First-principles data

[r²SCAN on HSE06 geometries] 3C-silicon carbide (#216), Cu at the Si position, 3C polytype, charge -1, spin 1, about C3v symmetry, nucleus: Si with 4 C at 1.84 to 1.90 Å, 3.13 Å from the atom with the most spin, mean of 3 alike (remark: the isotropic part lacks core polarization): ²⁹Si isotropic hyperfine coupling constant = 9.10 MHz, anisotropic HF interaction constant b for ²⁹Si (defined by A∥ = a + 2b) = 0.25 MHz
[DD-PBE0 on HSE06 geometries] diamond cubic silicon, Te–Al complex (Te_Si–Al_Si), charge 0, spin 1/2, about C3v symmetry, nucleus: Si with 4 Si at 2.36 Å, 4.49 Å from the atom with the most spin, mean of 3 alike (remark: the cell is far too small for this state; the isotropic part lacks core polarization): ²⁹Si isotropic hyperfine coupling constant = -21.4 MHz, anisotropic HF interaction constant b for ²⁹Si (defined by A∥ = a + 2b) = 0.05 MHz
[r²SCAN on HSE06 geometries] α-quartz silica (#154), Sn–Al complex (Sn_Si–Al_Si), charge 0, spin 1/2, about C1 symmetry, nucleus: Si with 4 O at 1.61 to 1.62 Å, 3.68 Å from the atom with the most spin (remark: HSE06, which gave the structure, may spread the hole too far; the isotropic part lacks core polarization): ²⁹Si isotropic hyperfine coupling constant = 12.8 MHz, anisotropic HF interaction constant b for ²⁹Si (defined by A∥ = a + 2b) = -0.67 MHz